Computed values

| Crystal | Case | Functional | Remark | Optical permittivity along a | Optical permittivity along b | Optical permittivity along c |
|---|---|---|---|---|---|---|
| perovskite compound YAlO<sub>3</sub> | stress-free, space group Pnma, pseudocubic axes a ≤ b ≤ c | PBEsol on r²SCAN+rVV10 geometries | this method missed its lab check | 4.11 | 4.22 | 4.22 |
| perovskite CaTiO3 with 2 Al for Ti and 1 O vacancy in 8 formula units | lowest arrangement found, stress-free, space group P1, pseudocubic axes a ≤ b ≤ c | PBEsol on r²SCAN+rVV10 geometries | this method missed its lab check | 5.49 | 5.52 | 5.62 |
| perovskite SrTiO3 with 3 Ba for Sr in 4 formula units | lowest arrangement found, (001) film at 0% biaxial strain, space group Pm, pseudocubic axes a ≤ b | PBEsol | the same calculation in PBEsol on the r2SCAN+rVV10 structure missed its lab check; for one orientation of the dopants | 6.06 | 6.06 | 6.09 |
| Nd-doped anatase TiO<sub>2</sub> with 2 Nd substituting for Ti and 1 oxygen vacancy per 12 formula units | lowest arrangement found, stress-free, space group P1, the ideal anatase cell's axes a ≤ b | PBEsol | the same calculation in PBEsol on the r2SCAN+rVV10 structure missed its lab check; the anatase cell is partly reconstructed | 5.55 | 5.61 | 5.30 |
| perovskite BaZrO3 | (001) film at +1% biaxial strain, space group Fmmm, pseudocubic axes a ≤ b | LDA | the same calculation in PBEsol on the r2SCAN+rVV10 structure missed its lab check; its symmetry isn't settled | 4.97 | 4.90 | 4.92 |
| perovskite compound SrTiO<sub>3</sub> | (111) film at 0% biaxial strain, space group P-1, pseudocubic axes a ≤ b ≤ c | LDA | the same calculation in PBEsol on the r2SCAN+rVV10 structure missed its lab check | 6.33 | 6.32 | 6.37 |
| superlattice of alternating rutile TiO<sub>2</sub> and ZrO<sub>2</sub> layers in the (001) orientation | 3 and 1 cation planes in turn, stress-free, space group Imma, the ideal rutile cell's axes a ≤ b | PBEsol on r²SCAN+rVV10 geometries | this method missed its lab check | 6.34 | 6.34 | 7.46 |
| Ca<sub>2</sub>ZrO<sub>4</sub> (Ruddlesden-Popper) | stress-free, space group Pbca, the ideal Ruddlesden-Popper cell's axes a ≤ b | PBEsol | the same calculation in PBEsol on the r2SCAN+rVV10 structure missed its lab check | 4.21 | 4.21 | 4.10 |